First-principles data

Q: What does r2SCAN+rVV10 give for the (001) surface plane of Hf3ZnN (Cmcm, orthorhombic)?
A: The surface formation energy is 2.4 J m-2.

Q: What does DFT (r2SCAN) give for the (151) surface plane of CrZn5 (Cmmm, orthorhombic)?
A: The surface formation energy is 1.1 J m-2.

Task: estimate the DFT (r2SCAN) result for the (120) surface of ZnAs2 (P21/c) (remark: perhaps lowered by a distortion).
Answer: surface formation energy 0.6 J m-2

Task: estimate the DFT (r2SCAN) result for the (01-12) surface plane of Ra5Nb4O15 (P-3m1, trigonal).
Answer: surface formation energy 0.8 J m-2

Task: estimate the DFT (r2SCAN) result for the (10-13) surface plane of Zn2Zr3O8 (P6_3mc, hexagonal).
Answer: surface formation energy 1.0 J m-2

Task: estimate the r2SCAN+rVV10 result for the (31-1) surface plane of YNb2O6 (C2/m, monoclinic).
Answer: surface formation energy 1.1 J m-2

Task: estimate the DFT (r2SCAN) result for the (105) surface plane of SrMgBi2 (I4/mmm, tetragonal).
Answer: surface formation energy 0.5 J m-2

Q: What does DFT (r2SCAN) give for the (105) surface plane of Ag2CdGeTe4 (I-42m, tetragonal) (remark: perhaps lowered by a distortion)?
A: The surface formation energy is 0.3 J m-2.